Computed values

formula; system; theory; remark; result
Si(111) surface with each topmost Si atom bonded to one H atom; etch step (*Si)3Si• + CF4(g) → (*Si)3SiF + CF3(g) (the dangling bond taking F from CF4), 1.15 nm² supercell; r2SCAN+rVV10; its k-points omit Γ, so the gap may be too wide; "highest occupied level of the slab (before the step, relative to vacuum) -5.06 eV; lowest unoccupied level of the slab (before the step, relative to vacuum) -3.96 eV; highest occupied level of the slab (after the step, with any gaseous product gone, relative to vacuum) -5.25 eV"
amorphous Al2O3 with 7.2 OH/nm²; inhibitor layer of 1-hexyne (bound by BuCCH + H* → C6H11*), 1.11 nm² supercell, coverage of 0.9 molecules/nm²; r2SCAN+rVV10; "one patch of a glass that a learned potential made; sensitive to the site; the slab has a lower form; this layer may not form"; "highest occupied level of the slab (relative to vacuum) -5.68 eV; lowest unoccupied level of the slab (relative to vacuum) -2.21 eV"
Cl-terminated Si0.5Ge0.5(100)-(2×1) with one Cl per dimer atom; etch step (*Ge)2(*GeCl)SiCl → the surface without it + SiCl2(g) (SiCl2 leaving, with its neighbour's Cl), at the Si that starts bonded to Cl at 2.04, Ge at 2.38, Ge at 2.39 and Ge at 2.46 Å, whose 2.39 Å bond breaks, whose 2.38 Å bond breaks, whose 2.46 Å bond breaks, 1.22 nm² cell; r2SCAN+rVV10; "for the first to leave a perfect terrace; its k-points omit Γ, so the gap may be too wide; one random arrangement of the alloy"; "highest occupied level of the slab (after the step, with any gaseous product gone, relative to vacuum) -6.25 eV; lowest unoccupied level of the slab (after the step, with any gaseous product gone, relative to vacuum) -5.60 eV"
initially bare anatase TiO2(101) surface at an adsorbed HF coverage of 1.7 nm⁻²; surface unit cell of 1.16 nm²; r2SCAN+rVV10; -; "highest occupied level of the slab (relative to vacuum) -7.81 eV; lowest unoccupied level of the slab (relative to vacuum) -5.05 eV"